First-principles data

Formula	Space group	Functional	Remark	Result
Ba₈Y₄CuW₃O₂₄	I4/mmm	r2SCAN+U	-	density ρ 6.80 g cm⁻³; E_compound − E_competing phases 19 meV/atom
Ca₂Ru₃O₈	C2/m	HSE06 hybrid DFT	-	calculated direct band gap 1.85 eV
Cu2Al2Te3S	C2	r2SCAN+rVV10	-	density ρ 5.04 g cm⁻³; E_compound − E_competing phases 33 meV/atom; energy of cohesion 3.79 eV/atom
AgAlGeSe₄	I4̄	r2SCANh	without LO-TO splitting	highest optical phonon frequency at Γ 367 1/cm
Hf₆CN₂	P3̄1m	r2SCAN meta-GGA	-	density ρ 13.16 g cm⁻³; E_compound − E_competing phases 108 meV/atom; energy of cohesion 7.22 eV/atom; total DOS at the Fermi energy 0.80 per eV per atom
Ag₃InGa₂Se₆	I4̄	G0W0 with spin-orbit coupling	-	calculated band gap 1.2 eV
MgBeSi2P4	I-4	strained cells' levels (r2SCAN, without spin-orbit coupling)	-	hole deformation potential 2.1 eV
Zn₄TeS₃	R3m	r2SCAN+rVV10	-	phonon thermal conductivity κph in the direction where it is highest, from the Boltzmann equation with r2SCAN at 300 K 12.77 W/mK